DFT results

DFT (r2SCAN) predicts that ScW (P4/nmm) (remark: without LO-TO splitting) has a highest optical phonon frequency at Γ of 246 cm⁻¹.